Calculations on RaSnO3 [Pm-3m] with DFT-PBEsol yield a frequency of the lowest Γ-point optical mode (negative values denote imaginary frequencies) of 123.2 cm^-1 and a Δn (n$_{e}$ − n$_{o}$) of 0.000.
Calculations on Co3Si [Pm-3m] (-0.75% biaxial strain in the (111) plane) with DFT-HSE06 yield a frequency of the lowest Γ-point optical mode (negative values denote imaginary frequencies) of 188.8 cm^-1.